At the PBEsol on HSE06 geometries level, the yttrium–strontium complex (Y(Hf)–Sr(Hf)) in hafnium zirconate [Pc] (polar orthorhombic phase, Hf and Zr in alternate (001) planes, charge 0, spin 1/2, about C1 symmetry, nucleus: Zr with 7 O at 2.06 to 2.23 Å, 2.13 Å from the atom with the most spin) (remark: a lower, rearranged state exists; the isotropic part lacks core polarization) shows an axial hyperfine parameter b of ⁹¹Zr (defined by A∥ = a + 2b) of -0.27 MHz.
At the r2SCAN on HSE06 geometries level, C on O's site next to Ca on Zr's site in monoclinic ZrO2 [P21/c] (charge -1, spin 1/2, on the O site with 3 Zr at a mean 2.09 Å, about C1 symmetry, nucleus: Zr with 7 O at 2.05 to 2.27 Å, 3.13 Å from the atom with the most spin) (remark: the isotropic part lacks core polarization; in a test radical the isotropic part was over 25% off the all-electron value) shows an axial hyperfine parameter b of ⁹¹Zr (defined by A∥ = a + 2b) of -2.01 MHz.
At the hybrid DFT (HSE06) level, N on O's site next to P on Si's site in ZrSiO4 [I41/amd] (charge -1, spin 1/2, about C1 symmetry, nucleus: Zr with 8 O at 2.20 to 2.32 Å, with the most spin) (remark: hardly checked against measurements for such a metal; this charge is never the stable one; the orbital term is left out, and may be large; the isotropic part lacks core polarization) shows an axial hyperfine parameter b of ⁹¹Zr (defined by A∥ = a + 2b) of 27.4 MHz.
According to r2SCAN on HSE06 geometries, the zirconium–hafnium complex (Zr(Al)–Hf(Al)) in alpha-aluminium oxide [R-3c] (charge -1, spin 1/2, about C1 symmetry, nucleus: Zr with 6 O at 2.08 to 2.23 Å, part of the defect and with the most spin) (remark: hardly checked against measurements for such a metal; the orbital term is left out, and may be large; the isotropic part lacks core polarization; in a test radical the isotropic part was over 25% off the all-electron value) has an axial hyperfine parameter b of ⁹¹Zr (defined by A∥ = a + 2b) of 11.0 MHz.